Computed values

compound	space group	case	method	remark	result
amorphous In-Ga-Zn oxide (In:Ga:Zn = 2:1:3)	-	O atom (neighbours Zn at 1.88 Å (which has 4 O), Zn at 1.90 Å (4 O), In at 2.15 Å (5 O); 3.49 Å from the defect) at an O vacancy holding one H (charge -1; as H on metal; the missing O was bonded to 3 In and 1 Zn; nearest metals In at 2.0 Å, Zn at 2.4 Å, In at 2.4 Å, In at 2.5 Å and Zn at 2.9 Å)	LAK ΔSCF on r2SCAN geometries	not checked against measurements; a learned potential made the glass; metals trap two of the electrons, and in HSE06 such forms are almost never as stable as charge +1; includes a lasting rearrangement of the glass; without the cell's charged background, about 0.2 eV higher per unit of positive charge	core-level O 1s binding-energy shift (relative to its element's mean in the defect-free film) -0.41 eV
Ru solute atom at a CSL interface of Cu(111) and W(110)	-	substitution at the most open Cu site, coverage one solute per 1.11 nm², 10:8 surface-cell coincidence, twist 5.3°, W strained -0.3%/-2.3%	r²SCAN	not checked against measurements; an idealized interface, with no sites tried inside the W	segregation energy from a substitutional site in bulk Cu (negative if bound) -0.96 eV
quartz (silica)	P3221	Hf on the Si site neighboring Hf on the Si site (HfSi–HfSi), charge +1, spin 1/2, about C1 symmetry, nucleus: Si with 4 O at 1.59 to 1.63 Å, 3.53 Å from the atom with the most spin	HSE	the isotropic part lacks core polarization	principal ²⁹Si hyperfine value (smallest in size) 2.21 MHz; principal ²⁹Si hyperfine value (middle in size) 3.29 MHz; principal ²⁹Si hyperfine value (largest in size) 3.65 MHz
BPSG (Si28B6P4O75 model, Si:B:P = 14:3:2)	-	reaction P=O + HCl → P(Cl)-OH of one molecule with one P=O bond, at a representative 1.45 Å P=O bond, attack at the P of the PO₄ unit with bonds of 1.45, 1.57, 1.57 and 1.58 Å, double-bond O linked to 1 P	PBE0-D3(BJ) on r2SCAN+rVV10 geometries	not checked against measurements; the glass is a bond-switching model	energy of the molecule beside the bond before it reacts (relative to the free gas and the empty glass) -0.55 eV
diamond (carbon)	-	substitutional Mg neighboring substitutional Sn (MgC–SnC), charge -1, spin 1/2, about C1 symmetry, nucleus: Mg with 9 C at 1.82 to 2.07 Å and 1 Sn at 2.30 Å, part of the defect, 1.82 Å from the atom with the most spin	r2SCAN on HSE06 geometries	-	net spin on the atom (in its Voronoi cell) 0.014 electrons
otherwise hydrogen-terminated 4H-SiC(11-20) surface	-	reaction CH3Cl(g) → CH3* + Cl* (dissociative adsorption; CH3 goes to the C atom and Cl to the Si atom) at two bonded surface atoms (bare Si and bare C), 1.07 nm² surface cell	rev-vdW-DF2//r2SCAN+rVV10	not checked against measurements	adsorption energy before reaction (negative if bound) -0.66 eV; reaction energy (from the separated reactants to the product) -3.40 eV
the transition state in the aqueous cleavage of the Zr-N bond of ZrF3-NHZr(OH)3 (a cluster model of the oxidised surface of a nitride of Zr) by acid hydrolysis with H3O⁺	-	3 further explicit waters, etchant at 1 mol/L, hydrolysis; at this point: Zr-N breaks and H transfer	ωB97M-V/SMD//B3LYP-D4	-	Zr-N Wiberg bond order (bond to the leaving group) 0.06; intrinsic atomic orbital charge on the central Zr 1.87 e; intrinsic atomic orbital charge on the leaving N -0.92 e
(2×1) reconstruction of clean Si(001)	-	gain peak (mostly the Sb-H stretch of SbH2 bonded to Si; the lower in wavenumber of 2 such) in the infrared difference spectrum (after less before, reacting groups only, field normal to the surface, 20 cm-1 line width) of the step SbH3(g) → SbH2* + H* (at the two atoms of one dimer (bare Si and bare Si)), 2.4 nm² supercell	r2SCAN+rVV10	not checked against measurements; the product may have lower forms	infrared intensity gained (per cell, as that of one line of the same height) 2.2 km/mol
orthorhombic TiSi2 (titanium disilicide)	Cmcm	Zr on the Si site (ZrSi), most stable of the symmetry-inequivalent sites	r²SCAN	-	Bader charge of Zr 0.94 e; magnetic moment of Zr 0 μB; relaxation volume 14.5 Å³; shortest Zr-Si distance 2.68 Å; shortest Zr-Ti distance 2.72 Å
m-HfO2(001) between two TaC(001) contacts	-	O atom (bonded to 2 Hf at 1.96 to 1.98 Å with an angle of 107°; 2.3 Å from the defect's centre; 3.4 Å into the monoclinic HfO2(001) from the electrode's outer plane) at an O vacancy (2.1 Å into the monoclinic HfO2(001) from the electrode's outer plane) in a stack	r2SCAN ΔSCF	atoms' shifts narrowly missed their lab check; one small model of the interface; the stack has a lower, rebuilt form; atoms move off their sites; the oxide's binding energies are probably too high	core-level O 1s binding energy (from the Fermi level, calibrated to one measured line) 530.77 eV
unsaturated bond on a Si atom bonded to three other Si atoms, close to the interface of HfO2 on Si(001)	-	0.6 Å into the Si from interface 1, the upper (001) face of Si against HfO2, total charge 0, reaction: Si-F + H2O → Si-OH + HF	HSE	one path at one site in one model; the bonds that change differ from those named; an end point may not be fully relaxed; the path dips below its end; not checked against measurements	reaction energy (final less initial state) 0.47 eV
non-crystalline Ga-Zn oxide of metal composition Ga:Zn = 1:5	-	H atom (of a hydroxyl; nearest O at 0.969 and 2.77 Å; its O has Ga at 1.93 Å (which has 4 O), Zn at 2.07 Å (4 O), Zn at 2.31 Å (5 O)) at interstitial H (charge +1; as a hydroxyl; nearest metals Ga at 2.5 Å, Zn at 2.6 Å, Zn at 2.9 Å, Zn at 2.9 Å and Zn at 3.0 Å)	LAK on r2SCAN geometries	such values missed their lab check, which had only other elements; a learned potential made the glass	quadrupole coupling C_Q of ²H 0.294 MHz; field-gradient asymmetry η 0.04
orthorhombic (Pca2_1) Hf0.5Zr0.5O2(001) ferroelectric capacitor with W(110) electrodes at zero bias	-	8 cation planes thick, ordered alloy, bcc W strained to fit the film, abrupt single-domain model, polarization counted from cubic fluorite, with Hf in place of all the outermost cations at its top interface, polarized away from the top interface	r2SCAN+rVV10	not checked against measurements	out-of-plane polarization in the film's middle as a share of the bulk's 108 %
cubic Al2Sc	Fd-3m	unsupported (110) film with a thickness of 0.62 nm, made, 5 atomic planes, top and bottom surfaces terminated by aluminum	r²SCAN	this method missed its lab check on elements' work functions; magnetic here, unlike the bulk, perhaps spuriously	work function 4.58 eV
Be on Ru's site in amorphous Ru37Ta37N26	-	mean over sites	RPBE on r2SCAN geometries	not checked against measurements; a learned potential made the glass; only 2 sites gave a value	substitution energy (against bulk Be and bulk Ru) 0.20 eV
Ge (germanium)	-	Ga-vacancy complex (GaGe–VGe), at the measured lattice, charge -2, spin 1/2, about Cs symmetry, nucleus: Ga with 3 Ge at 2.43 Å, part of the defect, 3.73 Å from the atom with the most spin	DD-PBE0 on HSE06 geometries	probably depends on the cell's size; sensitive to the k-mesh	net spin on the atom (in its Voronoi cell) 0.003 electrons
CrF3(01-12), fivefold site	-	reaction Cr(CH3)2* + F* + CH4(g) → Cr(CH3)3* + HF(g) at a top Cr atom (originally bonded to 5 F), surface unit cell of 1.27 nm²	r2SCAN+rVV10	not checked against measurements; a state may be metastable; includes a rearrangement of the surface	reaction energy of the ligand's uptake 3.52 eV
non-crystalline Ga-Zn oxide of metal composition Ga:Zn = 2:1	-	O atom (bonded to 2 Ga and 1 Zn; to 2 Ga and 2 Zn without the defect; 2.76 Å from the defect) at an O vacancy holding two H (charge 0; as two H on metals; the missing O was bonded to 2 Ga and 2 Zn; nearest metals Ga at 2.2 Å, Ga at 2.4 Å, Zn at 2.5 Å, Zn at 2.6 Å and Ga at 3.6 Å)	r²SCAN	not checked against measurements; a learned potential made the glass; with the core hole its sign may differ	initial-state O 1s binding-energy shift (relative to its element's mean in the defect-free film) -0.39 eV; initial-state O 1s binding-energy shift (relative to the same atom without the defect) -0.12 eV
a free-standing (101) film of 6 cation layers cut from anatase (I41/amd) TiO2	-	2×1 cell, bare, doped with 1 Al for Ti and 1 interstitial H per 39 Å² cell, dopants in the outermost cation layer	PBEsol on r2SCAN+rVV10 geometries	the same calculation in r2SCAN+rVV10 missed its lab check	segregation energy from the film's middle (negative if favorable) -0.320 eV per Al
hexagonal V2AlC (vanadium aluminum carbide)	P63/mmc	vacancy-mediated Mn diffusion, substitutional on the Al site, paired with V_Al	optB86b-vdW on r2SCAN geometries	not checked against measurements; activation energies built on it missed their lab check	migration barrier (within the (001) plane) 0.91 eV; top of the highest hop in which the guest moves (above the lowest guest-vacancy pair) 0.91 eV
amorphous In-Ga-Zn oxide (In:Ga:Zn = 1:3:2)	-	Ga atom (bonded to 4 O; 3.70 Å from the defect) at an O vacancy with one H 2.6 Å away (charge -1; as H on metal; the missing O was bonded to 1 Ga and 3 Zn; the metals nearest to the vacant site are Ga at 1.5 Å, Zn at 1.7 Å, Zn at 1.8 Å, Zn at 3.0 Å and Ga at 3.3 Å)	LAK on r2SCAN geometries	such values missed their lab check; a learned potential made the glass; metals trap two of the electrons, and in HSE06 such forms are almost never as stable as charge +1	quadrupole coupling C_Q of ⁷¹Ga -17.9 MHz
β-Ga2O3(010) (clean surface)	-	etch step *Ga + *OH + HF(g) → *Ga-F + H2O(g) (HF turning OH into H2O; once the site has reacted with 1 HF), 1.37 nm² supercell	transition-state theory on RPBE//r2SCAN+rVV10	not checked against measurements; the products lie above the transition state; the surface is metastable, as it has a lower form	log10 of the rate of crossing the barrier in s⁻¹ (from the gas at 1 Torr, per free site, 250 °C) 1.2; log10 of the rate of crossing the barrier in s⁻¹ (from the gas at 1 Torr, per free site, 600 °C) 1.7
HCO adsorbed on the (321) face of molybdenum with an existing adlayer of 1.8 acac/nm²	-	1.67 nm² cell, acac: acetylacetonate	r2SCAN+rVV10//rev-vdW-DF2	the same calculation in rev-vdW-DF2 missed its lab check on clean surfaces; the layer has a lower arrangement that the search missed	formation energy (against CH4(g), H2O(g) and H2(g)) 0.19 eV
nitrogen vacancy near the HfO2/GaN(0001) interface	-	GaN side of interface 1, the Ga-face (0001) of GaN facing HfO2, 4.1 Å in, 4 Ga neighbours	HSE	one site in one model; this method missed its lab check; includes rebonding	mass-weighted displacement ΔQ between the charge states (+1/-1) 10.4 amu^½ Å
BAs (F-43m) at 3.12% C occupancy of the B site (1.1×10²¹ C atoms per cm³)	-	periodic charge-neutral doping, pristine r2SCAN lattice constants, SOC not included	HSE06 on r2SCAN geometries	this method missed its lab check	calculated change in the band gap (undoped host with as many electrons in jellium) -0.030 eV; optical effective mass (undoped host with as many electrons in jellium) 0.366 m_e; unscreened plasma energy (undoped host with as many electrons in jellium) 2.07 eV
cubic TiC (titanium carbide)	Fm-3m	Bi on the Ti site (BiTi)	PBEsol on r2SCAN geometries	not checked against measurements	solution energy (against bulk Bi and bulk Ti) 9.54 eV
zinc-blende Si0.5Ge0.5	-	W on the Si site (WSi), ordered alloy, charge state 0, spin S = 1, near-Td	PBEsol on HSE06 geometries	-	net spin on all the Ge atoms 0.21 electrons; net spin on all the Si atoms 0.27 electrons; net spin on all the W atoms 1.52 electrons
GaN (gallium nitride)	-	Cd on the Ga site neighboring In on the Ga site (CdGa–InGa), charge +1, spin 1, about C1 symmetry, nucleus: In with 4 N at 2.10 to 2.12 Å, part of the defect, 5.15 Å from the atom with the most spin	HSE	-	quadrupole coupling eQVzz/h of ¹¹⁵In 100 MHz; field-gradient asymmetry η 0.07; net spin on the atom (in its Voronoi cell) -0.002 electrons; net s spin on the atom (in its PAW sphere) -0.006 electrons; net p spin on the atom (in its PAW sphere) -0.002 electrons; net d spin on the atom (in its PAW sphere) 0.008 electrons
the reaction Ir(hfac)(CO)2* → Ir(hfac)(CO)* + CO* on Ir(111) precovered with 4.3 C2H5 per nm²	-	1.61 nm² cell, hfac: hexafluoroacetylacetonate	harmonic transition-state theory on rev-vdW-DF2	this method missed its lab check on clean surfaces' barriers; any barrier to entering the layer is left out; may be too fast, as any rise to the separated fragments isn't counted	log10 of the reaction probability per collision from the gas (300 °C, if the layer doesn't block it) 0.0
decomposition of surface-bound TaBr5 to surface-bound TaBr4 and Br on Al-terminated Al3Ta(110) bearing an Br precoverage of 7.2 per nm²	-	1.4 nm² surface supercell	harmonic transition-state theory on RPBE//rev-vdW-DF2	the layer has a lower arrangement that the search missed; the surface itself rearranges; the layer rearranges into a higher form than its reference, and a lower one may exist; may include a further rebuilding of the surface; only an estimate, as no saddle converged; may be too fast, as any rise to the separated fragments isn't counted	log10 of the reaction probability per collision from the gas (300 °C, if the layer doesn't block it) -19.9
alpha-alumina	-	La on the Al site neighboring Y on the Al site (LaAl–YAl), charge +2, spin 1, about C1 symmetry, nucleus: O with 3 Al at 1.87 to 2.01 Å and 1 O at 2.11 Å, with the most spin	r2SCAN on HSE06 geometries	-	quadrupole coupling eQVzz/h of ¹⁷O -8.10 MHz; net spin on the atom (in its Voronoi cell) 0.515 electrons
amorphous phase of In-Ga-Zn-O with 5:1:3 cation stoichiometry	-	H on metal at an O vacancy holding one H (charge +1)	HSE06 on r2SCAN geometries	such values missed their lab check, which had only other elements; a learned potential made the glass; some sites aren't minima in HSE06; some sites include a lasting rearrangement of the glass	size of the quadrupole coupling C_Q of ²H (mean over 18 sites) 0.056 MHz; size of the quadrupole coupling C_Q of ²H (lowest of 18 sites) 0.034 MHz; size of the quadrupole coupling C_Q of ²H (highest of 18 sites) 0.072 MHz; scatter (1σ) of the size of the quadrupole coupling C_Q of ²H (over 18 sites) 0.010 MHz; size of the quadrupole coupling C_Q of ²H (mean over the 3 sites where it's bonded to 1 Ga and 1 Zn) 0.065 MHz; size of the quadrupole coupling C_Q of ²H (mean over the 5 sites where it's bonded to 2 In) 0.060 MHz